Simulation summary

Crystal  Space group  Theory  Atomic volume [Å³/atom]
Ge2Ga2Se5  P-3m1, #164  rev-vdW-DF2  22.2